{"formula": "PbCo3(P2O7)2", "sg": "P21/c, monoclinic", "xc": "r2SCAN+U", "single-crystal elastic constant C46 [GPa]": -6.1}
{"formula": "MgMnP", "sg": "P4/nmm, tetragonal", "xc": "r²SCAN", "magnetization M [μ_B/atom]": 0.00}
{"formula": "TaCu5Au4", "sg": "P4/mmm, tetragonal", "xc": "r²SCAN", "Drude plasma frequency [eV]": 5.01, "square root of the mean-square Fermi velocity [×10⁵ m/s]": 6.26, "λ × ρ0 [×10⁻¹⁶ Ω m²]": 12.8, "ωp,min [eV]": 3.17, "largest principal plasma frequency [eV]": 5.71, "ρ0λ along the best axis [×10⁻¹⁶ Ω m²]": 9.79}
{"formula": "HfMnGa2", "sg": "P4/mmm, tetragonal", "xc": "r²SCAN", "ρ × λ (worst axis) [×10⁻¹⁶ Ω m²]": 22.0}
{"formula": "MgTiPd2Cu2Al2", "sg": "P-4m2, tetragonal", "xc": "r²SCAN", "interband imaginary permittivity ε″ at 0.5 eV": 70, "interband imaginary permittivity ε″ at 0.75 eV": 38, "interband imaginary permittivity ε″ at 1 eV": 19, "interband imaginary permittivity ε″ at 1.25 eV": 21, "interband imaginary permittivity ε″ at 1.5 eV": 23, "interband imaginary permittivity ε″ at 2 eV": 17}
{"formula": "SrIr4In6", "sg": "I-42m, tetragonal", "xc": "r²SCAN", "number of 5d electrons per iridium atom in filled states": 8.2, "band center ε_5d − EF of occupied Ir states [eV]": -2.22, "number of 5s electrons per indium atom in filled states": 1.2, "band center ε_5s − EF of occupied In states [eV]": -5.36, "number of 5p electrons per indium atom in filled states": 1.9, "band center ε_5p − EF of occupied In states [eV]": -3.00}
{"formula": "Ta4Nb5Ru", "sg": "P4/mmm, tetragonal", "xc": "r²SCAN", "real part of the relative permittivity at 633 nm": -8.0, "Im(ε) at 633 nm": 21}
{"formula": "BaTi8O16", "sg": "C2/c, monoclinic", "xc": "r2SCAN+U", "single-crystal elastic constant C11 [GPa]": 160, "single-crystal elastic constant C12 [GPa]": 74.6, "single-crystal elastic constant C13 [GPa]": 137, "single-crystal elastic constant C22 [GPa]": 293, "single-crystal elastic constant C23 [GPa]": 101, "single-crystal elastic constant C33 [GPa]": 191}